Simulation summary

| compound | symmetry | system | functional | net spin on the atom (in its Voronoi cell) [electrons] |
|---|---|---|---|---|
| wurtzite aluminium nitride | P63mc | B atom occupying an Al lattice site next to an Y atom occupying an Al lattice site (B_Al–Y_Al), charge -1, spin 1/2, about Cs symmetry, nucleus: Y with 5 N at 2.16 to 2.62 Å, part of the defect, 3.17 Å from the atom with the most spin | PBEsol on HSE06 geometries | 0.029 |